Simulation summary

Within hybrid DFT (HSE06), Sr₅Sb₄ (#64) is found to have a calculated least direct gap of 0.98 eV, a calculated band gap with spin-orbit coupling of 0.55 eV and a calculated least direct gap with spin-orbit coupling of 0.88 eV. ZrTeS₄ (#10) was studied in r2SCAN+rVV10, where its nearest neighbours (Zr–S) equals 2.58 Å and its nearest neighbours (Te–S) equals 2.64 Å. Na6ZnBr6Cl2 (Fm-3m) was studied in r2SCAN+rVV10, where its electron density of states mass equals 0.45 m_e, its effective density of conduction states at 300 K equals 7.5e+18 per cm³, its distance to the next conduction band equals 1.64 eV, its hole mass equals 3.6 m_e, its hole density of states mass equals 11 m_e and its effective density of valence states at 300 K equals 9e+20 per cm³. Cu₄ScSe₄ (#121) was studied in DFT (r2SCAN), where its field gradient Vzz (Sc) equals -0.11 ×10²¹ V/m², its field gradient's asymmetry (Sc) equals 0.00, its quadrupole coupling size (Sc) equals 0.611 MHz, its highest NQR line (Sc) equals 0.131 MHz, its field gradient Vzz (Se) equals -4.88 ×10²¹ V/m² and its field gradient's asymmetry (Se) equals 0.03. LaSc₄Se₆ (#63) was studied in DFT (r2SCAN), where its mean Bader charge (La) equals 1.80 e, its mean Bader charge (Sc) equals 1.65 e and its mean Bader charge (Se) equals -1.40 e. Within r2SCAN+rVV10, KGeAsSe₃ (#11) is found to have a nearest neighbours (Ge–Se) of 2.48 Å, a nearest neighbours (As–Se) of 2.52 Å and a nearest neighbours (K–Se) of 3.32 Å. Within DFT (r2SCAN), MgGa₂Al (#62) is found to have a mean Bader basin volume (Mg) of 6.9 Å³, a mean Bader basin volume (Ga) of 24.8 Å³ and a mean Bader basin volume (Al) of 15.6 Å³. Within DFT (r2SCAN), Ho5In3 (I4/mcm) is found to have a permittivity at 633 nm (ε1) of -0.44 and a permittivity at 633 nm (ε2) of 15. LaMg6In6 (Immm) was studied in DFT (r2SCAN), where its elastic constant (C44) equals 28.6 GPa, its elastic constant (C55) equals 25.4 GPa and its elastic constant (C66) equals 27.3 GPa. Within r2SCAN+U, CaMg₁₄TiO₁₆ (#123) is found to have a hole mass (along c) of 19 m_e. K₂Dy(CO₃)(PO₄) (#11) was studied in r2SCAN shifted to the HSE06 gap, where its refractive index at long wavelengths equals 1.54, its electronic permittivity equals 2.37, its refractive index at 589 nm equals 1.55, its birefringence at long wavelengths equals 0.069, its birefringence at 589 nm equals 0.072 and its Abbe number equals 66. Within hybrid DFT (HSE06), CaEuNCl (#160) is found to have a calculated band gap of 1.4 eV. Within DFT (r2SCAN), Zr₃Co₂RhGa₃ (#189) is found to have a bulk modulus of 149 GPa. La2MgAu3Zn4 (P-4m2) was studied in DFT (r2SCAN), where its unscreened plasma energy of free electrons equals 5.09 eV, its least unscreened plasma energy over polarisations equals 4.05 eV, its lowest plasmon equals 11.44 eV, its plasmonic quality −ε1/ε2 at 633 nm equals 0.63, its sunlight absorbed by an opaque piece equals 33 % and its daylight through a 10 nm film equals 34 %. Within hybrid DFT (HSE06), Np2N3 (Ia-3) is found to have a calculated band gap of 0.0 eV. SrZnNpO₅ (#15) was studied in DFT (r2SCAN), where its mean electron effective mass equals 4.50 m_e.